Calculations on the (0001) surface plane of hexagonal sodium bismuthide (P63/mmc) (19.3 Å thick film) with DFT (PBEsol) yield a work function φ of 2.85 eV. With HSE06 hybrid DFT, we obtain for the (010) surface plane of SnGe (Imm2) (H-capped slab of thickness 21.5 Å) (remark: doubtful: the step to a band edge, which was taken from another method's bands, may not hold here) a work function φ of 4.51 eV. With DFT (PBE), we obtain for the (100) surface of Ti3Pt2NiGe3 (I-4m2) (4.1 Å film) a work function φ of 4.41 eV. Calculations on the (100) surface plane of löllingite-type ruthenium diarsenide (13.6 Å thick film) with DFT (PBEsol) yield a work function φ of 4.82 eV. With DFT (PBE), we obtain for the (11-20) surface plane of InCuAg2 (P3m1) (6.0 Å thick film) a work function φ of 4.26 eV. With DFT (PBEsol), we obtain for the (001) surface plane of rutile iridium oxide (4.7 Å thick film) a work function φ of 4.85 eV. Calculations on the (010) surface plane of NiCoGeSi (P21/m) (4.9 Å thick film) with DFT (PBEsol) yield a work function φ of 4.75 eV. Calculations on the (11-20) surface of PtCoO2 (R-3m) (5.7 Å film) with DFT (PBE) yield a work function φ of 4.93 eV. Calculations on a neutral missing Te atom (VTe) (next to 3 Sc) in a sheet of Sc3BiSe2Te3S (cell size N_atoms = 20) with DFT-LDA (remark: doubtful) yield a work function φ of 4.85 eV. Calculations on the (110) surface plane of TiHfN2 (P4/mmm) (11.1 Å thick film) with DFT (PBE) yield a work function φ of 2.44 eV. Calculations on the (11-20) surface plane of AlB2-type hafnium diboride (9.4 Å thick film) with r2SCAN meta-GGA yield a work function φ of 4.30 eV. Experimentally, HfB2 (P6/mmm) has a work function of 3.6 eV (298 K). Calculations on the (100) surface plane of Si3C2Ge (I-4m2) (6.6 Å thick film) with PBE+D3(BJ) yield a work function φ of 4.59 eV. Calculations on a (001) film of CaSi (about 10 Å thick, with Y for the outermost Ca) with DFT (PBEsol) yield a work function φ of 3.26 eV. Calculations on a 2D sheet of ZrSeTe (P3m1) (1-layer-thick film) with PBE+SOC (remark: doubtful) yield a work function φ of 4.86 eV. Calculations on the (100) surface plane of umangite (Cu3Se2) (6.4 Å thick film) with optB88-vdW yield a work function φ of 5.56 eV. With DFT-LDA, we obtain for the (110) surface of LaNiSi (I41md) (4.4 Å film) a work function φ of 3.20 eV.